First-principles data

Compound & System & Functional & Remark & Shortest Al–N bond [Å] & Maximum Al–N bond length [Å] & Substrate–adsorbate bond distance d(Al–F) [Å] \\
\hline
bare AlN(10-10) & surface Al atom (bonded to 3 N, and to F of the adsorbate; 0.1 Å above the adsorbate-free surface's top heavy atom; one of 2 alike) beside reacted BF3 (split into BF2 (on Al and N) and F (on Al)), coverage 1.08 per nm² & r2SCAN+rVV10 & other products may be lower & 1.87 & 1.97 & 1.66 \\